Computed values

gallium monophosphide, Zn-for-Ga substitution, charge -1, atom: Ga with 4 P at 2.34 to 2.37 Å, 3.8 Å from the defect | r2SCAN | ground-state partial charge on gallium from Bader analysis 0.80 e | change in Ga Bader charge relative to the perfect crystal 0.00 e
bare β-Ga2O3(010), surface Ga atom (bonded to H and 3 O; 0.2 Å below the adsorbate-free surface's top heavy atom) beside reacted SiHMe3 (split into C3H9Si (on O) and H (on Ga)), coverage 0.73 per nm² | r2SCAN on r2SCAN+rVV10 geometries (remark: the surface is metastable, as it has a lower form; other products may be lower) | Bader effective charge of gallium in the ground state 1.60 e | Q_Bader of Ga (final state, incl. core-hole charge) 1.98 e